DFT results

Task: estimate the r²SCAN+U result for NiPd2F9 [P321].
Answer: mean Bader basin volume (Ni) 9.4 Å³, mean Bader basin volume (Pd) 11.2 Å³ and mean Bader basin volume (F) 13.6 Å³

Task: estimate the r²SCAN result for AuPdSc [Cmcm].
Answer: mean Bader basin volume (Sc) 10.4 Å³, mean Bader basin volume (Pd) 19.4 Å³ and mean Bader basin volume (Au) 23.5 Å³